aqueous oxidation of the Si-Sb bond of SiH2(OH)-SbH2 (a cluster model of antimony-doped silicon) by H2O2 with HF, 3 extra waters included explicitly, relative to the preassociated etchant at 1 M, single-step oxidation path / LC-ωPBE-D3(BJ)/SMD//B3LYP-D4 (remark: this method missed its lab check; the change with temperature is unreliable) / log10 of the Eyring rate per bond in s⁻¹ (80 °C, 1 mol/L of preassociated etchant) -4.0
a-InGaZnO (In:Ga:Zn = 2:1:1), Ga atom (bonded to 4 O; 2.87 Å from the defect) at an O vacancy with one H 2.9 Å away (charge -1; as H on metal; the missing O was bonded to 2 In, 1 Ga and 1 Zn; the metals nearest to the vacant site are Ga at 1.6 Å, In at 1.9 Å, Zn at 2.3 Å, In at 2.3 Å and Zn at 3.0 Å) / r2SCAN meta-GGA (remark: not checked against measurements; a learned potential made the glass; it may ionize in a larger cell; metals trap two of the electrons, and in HSE06 such forms are almost never as stable as charge +1; without the cell's charged background, about 0.2 eV higher per unit of positive charge; with the core hole its sign may differ) / initial-state Ga 1s binding-energy shift (relative to its element's mean in the defect-free film) 0.01 eV / initial-state Ga 1s binding-energy shift (relative to the same atom without the defect) -0.06 eV
tetragonal (P42/nmc) ZrO2 with Se on 3.12% of the anion sites, stress-free, Zr32O62Se2 cell / r2SCAN+rVV10 (remark: the tetragonal cell is distorted, and is tetragonal only on average) / mean Bader charge of Zr 2.66 e / mean Bader charge of O -1.34 e / mean Bader charge of Se -1.00 e
Mo(110) (clean surface), C atom (bonded to 3 H and C; one of 8 alike) of intact adsorbed Hf(OiPr)4, adsorption density 0.65 nm⁻² / RPBE ΔSCF on r2SCAN+rVV10 geometries (remark: its lab check passed, but had no case like this) / core-level C 1s binding energy (from the Fermi level, calibrated to one measured line) 284.89 eV